HISS predicts that Rb5NaO2Te (space group P4/mmm) has a theoretical E_g (direct) of 2.167 eV, a hole effective mass (harmonic mean over directions) of 2.171 m_e, a polycrystalline shear modulus in the Voigt-Reuss-Hill approximation of 7.40 GPa, an E_VRH of 19.73 GPa, a single-crystal elastic constant C11 of 34.51 GPa and a single-crystal elastic constant C12 of 8.99 GPa.